Calculated properties

crystal & space group & system & method & result \\
\hline
RhNb & Pmma & Cu$_{\mathrm{Rh}}$ (site 1 of 2), 1 of 12 replaced & r2SCAN & lattice parameter a 13.68 Å; cell length b 2.833 Å; cell length c 4.824 Å; mean dopant-site bond length (CN = 12) 2.797 Å; relative change in volume per atom -0.458 % \\
MnNi4P3Y2 & P-4m2, #115 & - & r2SCAN & lattice parameter a 3.856 Å; cell length c 9.657 Å \\
Zr$_6$CO$_2$ & P-31m & - & r2SCAN & lattice parameter a 5.683 Å; cell length c 5.230 Å; D$_{calc}$ 6.714 g cm⁻³; mean nearest-neighbour (NN) spacing 2.291 Å; smallest interatomic separation 2.285 Å \\
NiNbSi & P4/nmm & In$_{\mathrm{Si}}$, 1 of 8 replaced & r2SCAN & lattice parameter a 3.590 Å; cell length c 6.470 Å; mean dopant-site bond length (CN = 4) 2.485 Å; relative change in volume per atom 3.099 % \\
K2BaBiH & P2/m & La substituting for Ba, 1 in 6 & r2SCAN & lattice parameter a 5.237 Å; cell length b 5.246 Å; cell length c 5.784 Å; mean dopant-site bond length (CN = 2) 2.535 Å; relative change in volume per atom -2.018 % \\
YPtPdIn & F-43m & - & r2SCAN & lattice parameter a 6.753 Å \\
SnRh & P-3m1 & Cu$_{\mathrm{Rh}}$, 1 of 18 replaced & r2SCAN & lattice parameter a 3.932 Å; cell length c 5.685 Å; mean dopant-site bond length (CN = 8) 2.707 Å; relative change in volume per atom -0.108 % \\
zinc sulfate & Pnma & As$_{\mathrm{O}}$ (site 2 of 3), 6.25% As substitution & r2SCAN & lattice parameter a 8.909 Å; cell length b 7.182 Å; cell length c 4.716 Å; avg. dopant–NN distance 2.223 Å; relative change in volume per atom 10.52 % \\
Zr$_4$MgSe$_8$ & C2/m & I$_{\mathrm{Se}}$ (site 1 of 3), 1 of 16 replaced & r2SCAN & lattice parameter a 13.13 Å; cell length b 7.567 Å; cell length c 9.355 Å; mean dopant-site bond length (CN = 4) 3.062 Å; relative change in volume per atom 1.739 % \\
Al$_2$InN$_2$As & Cm & - & r2SCAN & lattice parameter a 13.01 Å; cell length b 3.511 Å; cell length c 8.527 Å \\
SrSi2-type barium disilicide & - & Ga$_{\mathrm{Si}}$, 1 of 16 replaced & r2SCAN & lattice parameter a 6.755 Å; mean dopant-site bond length (CN = 3) 2.517 Å; relative change in volume per atom 0.642 % \\
Rh$_3$Zr$_2$Si & R-3m & - & r2SCAN & lattice parameter a 5.323 Å; cell length c 11.65 Å \\
AuI & Cmme & Cl substituting for I, 1 in 16 & r2SCAN+D3(BJ) & lattice parameter a 5.814 Å; cell length b 6.193 Å; cell length c 7.164 Å; mean dopant-site bond length (CN = 2) 2.393 Å; relative change in volume per atom -1.062 % \\
LaPdIn4 & P21/m & - & r2SCAN & lattice parameter a 4.594 Å; cell length b 7.378 Å; cell length c 8.838 Å \\
CuHg2AlTe4 & Pmn21 & - & r2SCAN & lattice parameter a 8.826 Å; cell length b 7.712 Å; cell length c 7.328 Å \\
B1 cadmium selenide & - & Gd$_{\mathrm{Cd}}$, 1 of 16 replaced & PBEsol & lattice parameter a 5.652 Å; mean dopant-site bond length (CN = 6) 2.863 Å; relative change in volume per atom 1.283 % \\
InGaSeTe & - & Bi substituting for Se in a sheet, 1 in 9 & r2SCAN & lattice parameter a 4.044 Å; thickness between the outermost atoms 5.836 Å; mean dopant-site bond length (CN = 3) 2.736 Å; relative variation of the area per atom -1.004 % \\
Ga$_2$Co & I4/mmm & - & r2SCAN & lattice parameter a 3.967 Å; cell length c 11.18 Å; D$_{calc}$ 7.494 g cm⁻³; mean nearest-neighbour (NN) spacing 2.410 Å; smallest interatomic separation 2.374 Å \\
Cd$_5$MgSTe$_5$ & P3m1 & Cl$_{\mathrm{S}}$, 1 of 4 replaced & r2SCAN & lattice parameter a 4.574 Å; cell length c 22.24 Å; relative change in volume per atom 1.673 % \\
Ga$_4$CaO$_7$ & C2/c & H$_{\mathrm{O}}$ (site 3 of 4), 1 of 14 replaced & r2SCAN & lattice parameter a 12.94 Å; cell length b 9.147 Å; cell length c 5.695 Å; mean dopant-site bond length (CN = 2) 1.808 Å; relative change in volume per atom 0.263 % \\
Al$_3$Ga$_2$In$_3$As$_8$ & Cm & Ge$_{\mathrm{Al}}$ (site 1 of 3), 1 of 9 replaced & r2SCAN & lattice parameter a 13.75 Å; cell length b 4.141 Å; cell length c 14.28 Å; mean dopant-site bond length (CN = 4) 2.505 Å; relative change in volume per atom 0.756 % \\
wurtz-stannite HgCu$_2$SiS$_4$ & - & Fe$_{\mathrm{Hg}}$, 1 of 4 replaced & HSE06 & lattice parameter a 7.584 Å; cell length b 6.498 Å; cell length c 6.257 Å; mean dopant-site bond length (CN = 4) 2.402 Å; relative change in volume per atom -1.393 % \\
scandium(III) selenide & - & Pb$_{\mathrm{Sc}}$ in a sheet, 1 of 14 replaced & r2SCAN & lattice parameter a 3.898 Å; thickness between the outermost atoms 6.380 Å; mean dopant-site bond length (CN = 6) 3.001 Å; relative variation of the area per atom 1.028 % \\
AuYSi & P6$_3$/mmc & Sn$_{\mathrm{Si}}$, 1 of 8 replaced & r2SCAN & lattice parameter a 4.294 Å; cell length c 7.947 Å; mean dopant-site bond length (CN = 3) 2.632 Å; relative change in volume per atom 2.103 % \\
ordered MoS$_{0.5}$Te$_{1.5}$ & Pmn2$_1$ & - & r2SCAN+rVV10 & lattice parameter a 3.447 Å; cell length b 5.960 Å; cell length c 13.98 Å; D$_{calc}$ 7.016 g cm⁻³; mean nearest-neighbour (NN) spacing 2.565 Å; avg. interlayer spacing 6.990 Å \\
Nb$_2$CN & Cmc2$_1$ & As$_{\mathrm{N}}$, 1 of 8 replaced & r2SCAN & lattice parameter a 5.801 Å; cell length b 6.085 Å; cell length c 5.274 Å; mean dopant-site bond length (CN = 6) 2.444 Å; relative change in volume per atom 4.074 % \\
Ga$_2$AuPdSr & Cmme & - & r2SCAN & lattice parameter a 6.270 Å; cell length b 6.271 Å; cell length c 10.51 Å \\
TaNbAsP & Cc & Ge substituting for As (site 1 of 2), 1 in 8 & r2SCAN & lattice parameter a 9.618 Å; cell length b 9.616 Å; cell length c 6.238 Å; mean dopant-site bond length (CN = 6) 2.633 Å; relative change in volume per atom -0.019 % \\
Ta7Mo & P-1 & Hf substituting for Ta (next to 4 Mo and 4 Ta), 1 in 28 & PBEsol & lattice parameter a 3.264 Å; cell length b 4.614 Å; cell length c 9.672 Å; mean dopant-site bond length (CN = 8) 2.879 Å; relative change in volume per atom 0.570 % \\
Cr$_6$LaS$_8$ & R-3 & P$_{\mathrm{S}}$ (3-fold site), 1 of 16 replaced & r2SCAN & lattice parameter a 8.760 Å; cell length c 11.15 Å; mean dopant-site bond length (CN = 3) 2.250 Å; relative change in volume per atom -0.060 % \\
InAu$_{12}$Mg$_3$ & P4/mmm & - & r2SCAN & lattice parameter a 4.098 Å; cell length c 16.76 Å \\
Sn$_6$Au$_3$NiPd$_2$ & C2/m & - & r2SCAN & lattice parameter a 21.61 Å; cell length b 4.144 Å; cell length c 5.550 Å; D$_{calc}$ 10.52 g cm⁻³; mean nearest-neighbour (NN) spacing 2.697 Å; β angle of the conventional unit cell 90.12 ° \\